First-principles data

Q: What does HSE06 on r2SCAN geometries give for an O atom (bonded to 2 In, 1 Ga and 1 Zn; 3.28 Å from the defect) at an O vacancy holding one H (charge +1; as H on metal; the missing O was bonded to 2 In and 1 Ga; nearest metals In at 2.0 Å, Ga at 2.0 Å, In at 2.1 Å, Ga at 3.0 Å and In at 3.5 Å) in amorphous InGaZnO4 of low density (5.24 g/cm³) (remark: such values missed their lab check; a learned potential made the glass)?
A: The quadrupole coupling C_Q of ¹⁷O is -2.15 MHz.